We ran r2SCAN with semicore states on an In atom (bonded to 6 O at 2.12 to 2.31 Å) in amorphous ternary oxide containing indium and gallium in a mole ratio of 3 to 1 (defect-free, quenched sample 1) (remark: such values missed their lab check, which had only other elements; a learned potential made the glass) and found that its C_Q (e²qQ/h) of ¹¹⁵In is -120 MHz. We ran r2SCAN on r2SCAN+rVV10 geometries on a surface O atom (bonded to H and Zn, and to Al of the adsorbate; 1.5 Å below the adsorbate-free surface's top heavy atom) beside reacted AlEt3 (split into C4H10Al (on O) and C2H5 (on Ga)) on amorphous InGaZnO4 with 6.9 OH per nm² (coverage 0.86 per nm²) (remark: one small patch, and a learned potential made the glass; the surface is metastable, as it has a lower form; other products may be lower) and found that its Bader effective charge of oxygen in the ground state is -1.46 e and its Bader charge on core-ionised O, counting the hole's positive charge is -0.92 e. We ran HSE06 ΔSCF on r2SCAN+rVV10 geometries on an N atom (in C5H15N2Si; bonded to 2 C and Si; accepting an H bond from O) of the adsorbed product of the step O-H* + SiMe2(NMe2)2 → O-SiMe(NMe2)2* + CH4 on α-cristobalite SiO₂(101) surface with 4.9 single silanol groups per nm² (coverage 0.61 per nm²) (remark: not checked against measurements; the product may have lower forms) and found that its N 1s binding energy shift relative to N bonded to 2 C and one Si in gas-phase SiMe2(NMe2)2 is 0.80 eV. We ran r2SCAN+rVV10//rev-vdW-DF2 on CH₃* → CH₂* + H* on Mo(111) (remark: the same calculation in rev-vdW-DF2 missed its lab check) and found that its forward activation barrier from the adsorbed reactant is 0.77 eV. When an M-phase (P21/c) HfO₂ (-111) film with 5 layers of metal ions and vacuum on both sides (with 1 NH3 taken up on each face per 44 Å² cell) is calculated with r2SCAN+rVV10 (remark: the same calculation in HSE06 missed its lab check; sensitive to the arrangement of H; the k-mesh can miss a band edge), the ionization energy from the bulk VBM averaged over both surfaces is 5.69 eV. We ran transition-state theory on optB88-vdW//r2SCAN+rVV10 on the reaction [C2H3O2]* + Hf(OtBu)4 → OtBu* + [C2H3O2]Hf(OtBu)3* (Hf(OtBu)4 = tetrakis(tert-butoxo)hafnium) at a full inhibitor layer of acetic acid (bound by AcOH → C2H3O2* + ½ H2; 7.6 per nm²), less one molecule per cell, on Ru (0001), bare (1.57 nm² cell, gas at 10 Pa) (remark: not checked against measurements; from a constrained structure, not a true saddle; its electronic state is in doubt; the final products' energy is unknown; with estimated vibrations) and found that its log10(r_net / s⁻¹) per site at 150 °C, competing reactions neglected is -49.4, its log10(r_net / s⁻¹) per site at 250 °C, competing reactions neglected is -41.0 and its log10(r_net / s⁻¹) per site at 350 °C, competing reactions neglected is -35.2. We ran DFT (r2SCAN) on an H atom (neighbours In at 1.82 Å (which has 5 O), In at 2.07 Å (4 O); nearest O at 2.61 and 2.68 Å) at an O vacancy holding one H (charge -1; as H on metal; the missing O was bonded to 3 In and 1 Ga; nearest metals In at 1.8 Å, In at 2.4 Å, Ga at 2.6 Å, In at 3.5 Å and In at 3.6 Å) in amorphous phase of In-Ga-Zn-O with 2:1:1 cation stoichiometry (remark: such values missed their lab check, which had only other elements; a learned potential made the glass; it may ionize in a larger cell; metals trap two of the electrons, and in HSE06 such forms are almost never as stable as charge +1; includes a lasting rearrangement of the glass) and found that its ²H quadrupolar coupling constant (C_Q) is 0.042 MHz and its quadrupole asymmetry parameter η is 0.57. We ran r2SCAN+rVV10 on AlN(10-10), with one NH2 on each top Al and one H on each top N, after adsorbing 1.1 HF per nm² (0.93 nm² cell) and found that its mean Bader charge before modification of surface N bonded to 1 H of the added atoms is -1.55 e and its ⟨q_Bader⟩ after modification, surface N coordinated by 1 added H is -1.14 e. When a N adatom on bare GaN(10-10) is calculated with r2SCAN+rVV10 (remark: not checked against measurements; the adatom is metastable, as it's lower once it enters or rearranges the surface), the Ead, free-atom reference (negative for exothermic adsorption) is -2.281 eV. When MoO2Cl2 adsorbed on a full inhibitor layer of butanal (bound by butanal + H* → C4H9O*; 3.0 per nm²), less one molecule per cell, on hydroxylated monoclinic ZrO₂(-111) facet bearing 4.5 bridging OH groups per square nanometer (1.33 nm² cell, gas at 10 Pa) is calculated with transition-state theory on rev-vdW-DF2//r2SCAN+rVV10 (remark: not checked against measurements; with estimated vibrations), the log10 of the equilibrium site occupancy (fraction of sites) by the intact molecule at 400 °C, neglecting reactions is -1.0. We ran transition-state theory on rev-vdW-DF2//r2SCAN+rVV10 on tetrakis(dimethylamido)hafnium adsorbed on a full inhibitor layer of 1,2,4-triazole (bound by triazole + NH2* → C2H2N3* + NH3; 3.4 per nm²) on amorphous Si3N4 with 4.3 NH2 and 4.3 NH per nm² (1.16 nm² cell) (remark: not checked against measurements; one patch of a glass that a learned potential made; the slab has a lower form; with estimated vibrations) and found that its log10 k_des (k_des in s⁻¹) for desorption of the intact molecule at 150 °C is 12.3. We ran r2SCAN on HSE06 geometries on the vacancy-Cu pair (v_Zn–Cu_Zn) in ZnO (charge +1, spin 2, about C1 symmetry, nucleus: O with 1 Cu at 1.82 Å and 2 Zn at 1.95 Å, 1.82 Å from the atom with the most spin) (remark: the ground state is unsure; sensitive to the k-mesh) and found that its eQV_zz/h at the ¹⁷O nucleus is -3.29 MHz and its Voronoi atomic spin population ρ is 0.379 electrons. We ran r2SCAN+rVV10 on Cu(100) slab, initially bare, with H surface coverage of 3.9 atoms per square nanometre (1.01 nm² cell) (remark: from a provisional projection) and found that its initial mean ICOHP of intact Cu–Cu backbonds, surface Cu later bonded to 1 added H is -0.91 eV and its avg. ICOHP (Cu–Cu back bonds, intact), after modification, surface Cu bound to 1 added H is -0.83 eV. We ran r2SCAN on HSE06 geometries on a Cu atom occupying a Ti lattice site in rutile TiO₂ (charge 0, spin 3/2, about C1 symmetry, nucleus: Ti with 6 O at 1.88 to 2.10 Å, 3.49 Å from the atom with the most spin) (remark: not checked against measurements; a lower, rearranged state exists) and found that its quadrupole coupling constant eQV_zz/h for titanium-47 is -16.9 MHz. We ran a collision-limit estimate on PBE0-D3(BJ) on the gas-phase reaction SnCl3(hmds) → SnCl3 + hmds (hmds: bis(trimethylsilyl)amido) (remark: not checked against measurements) and found that its upper-bound log10 k(p→∞) at 200 °C, with k in s⁻¹ is -13.6, its upper-bound log10 k(p→∞) at 300 °C, with k in s⁻¹ is -7.5 and its upper-bound log10 k(p→∞) at 400 °C, with k in s⁻¹ is -3.3. When the transition state of the gas-phase oxidative addition Ir(CH2CHCH2)(CO)2 + Si2H6 → Ir(CH2CHCH2)(SiH3)2(CO)2 (singlet path) is calculated with ωB97X-D3(BJ), the magnitude of the imaginary wavenumber is 165 cm^-1 and the Hirshfeld charge of the first reactant fragment is 0.09 e. We ran rev-vdW-DF2 on the surface reaction Al(CH₃CH(CH₂)CH₃)3F(ads) → Al(CH₃CH(CH₂)CH₃)2F(ads) + CH₃CH(CH₂)CH₃(ads) on IrAl(110) with mixed Al/Ir termination (remark: this method puts whole depositions too far uphill; a bond is so stretched that an adsorbate may be little more than its pieces) and found that its energy of reaction with all species adsorbed separately is -1.17 eV. We ran DFT (r2SCAN) on Ta (space group Im-3m, no. 229) (under a constant hydrostatic pressure of 4 GPa, in shear on (112) along [-1-11], other stresses relaxed, stress and strain counted from the hydrostatic state) (remark: past the first instability in r2SCAN) and found that its Ta–Ta distance for the most elongated Ta–Ta neighbor pair under 17.5% shear strain is 3.579 Å, its Ta–Ta distance for the most elongated Ta–Ta neighbor pair under 19.3% shear strain is 3.610 Å, its Ta–Ta distance for the most elongated Ta–Ta neighbor pair under 21% shear strain is 3.642 Å, its Ta–Ta distance for the most elongated Ta–Ta neighbor pair under 22.8% shear strain is 3.674 Å and its Ta–Ta distance for the most elongated Ta–Ta neighbor pair under 24.5% shear strain is 3.708 Å. When the gas-phase silylation Co(acac)2 + SiH4 → Co(SiH3)(acac) + Hacac (Hacac: acetylacetone (enol), acac: acetylacetonate) is calculated with PBE0-D3(BJ)//ωB97X-D3(BJ) (remark: not checked against measurements), the enthalpy change from reactants to products at 298 K is 160.1 kJ mol⁻¹. We ran r2SCAN+rVV10 on wurtzite AlN with 33.3% Lu on the cation sublattice ((0001) film at -2% biaxial strain, one quasi-random Al32Lu16N48 cell, uniform polarization reversal through the layered hexagonal structure) (remark: not checked against measurements) and found that its transition-state energy for polarization switching, relative to the initial polar state is 457.9 meV per formula unit, its energy of the switched state relative to the initial state, with the dopant sites unchanged is 2.8 meV per formula unit and its Psp (half the switching charge along c) is 120.8 μC/cm2. When the etch step (*Si)SiBr3 + HF(g) + H2O(g) → *SiH + H2O(g) + SiBr3F(g) (HF breaking the last Si-Si back bond, with H2O as the proton's relay) on Si(111), with one H on each top Si atom (1.15 nm² cell) is calculated with r2SCAN+rVV10 (remark: this method missed its lab check on barriers; a higher saddle may lie on the way; the saddle covers only a later part of the step; the saddle covers only part of the step), the reverse reaction barrier with the products still adsorbed is 2.48 eV. We ran DFT-PBEsol on tetragonal (P42/nmc) HfO2 with Gd on 3.12% of the cation sites and Ta on 3.12% of the cation sites (stress-free, one quasi-random Hf30GdTaO64 cell) (remark: not checked against measurements; the tetragonal cell is distorted, and is tetragonal only on average; the cell is held, and may deform if free; the atoms moved further after the cell was relaxed, which leaves some stress) and found that its direction-averaged optical permittivity is 5.17. When an O atom (bonded to 2 In and 1 Ga; 3.00 Å from the defect) at an O vacancy holding one H (charge -1; as H on metal; the missing O was bonded to 2 In and 2 Ga; nearest metals Ga at 1.8 Å, Ga at 2.2 Å, In at 2.3 Å, In at 2.3 Å and Ga at 3.4 Å) in amorphous phase of In-Ga-Zn-O with 4:1:1 cation stoichiometry is calculated with DFT (r2SCAN) (remark: such values missed their lab check; a learned potential made the glass; the structure isn't a minimum in HSE06; it may ionize in a larger cell; metals trap two of the electrons, and in HSE06 such forms are almost never as stable as charge +1), the ¹⁷O quadrupolar coupling constant C_Q is 4.02 MHz and the quadrupole asymmetry parameter η is 0.16. When MoF₅ + SiH₄ → Mo(SiH₃)F₄ + HF (silylation, gas phase) is calculated with PW6B95-D3(BJ)//ωB97X-D3(BJ) (remark: not checked against measurements), the activation enthalpy ΔH‡ at 298 K for the doublet pathway from isolated reactants is 129.5 kJ mol⁻¹. We ran r2SCAN-D4//ωB97X-D3(BJ) on the gas-phase dissociative ionization e⁻ + Ta(NtBu)(NEt2) → Ta(NtBu) + NEt2⁺ (rearranged) + 2 e⁻ (remark: not checked against measurements) and found that its 0 K thermochemical threshold energy is 9.01 eV.